{"compound": "cation-deficient wurtzite GaN with 6.25% of cation sites vacant to compensate Ge on 18.8% of cation sites", "system": "stress-free, single Ga36Ge9N48 special quasirandom structure, lowest-barrier path found without constraints for polarization reversal in 48 formula units", "method": "HSE06 on r2SCAN+rVV10 geometries", "computed band gap (at the transition state) [eV]": 2.54}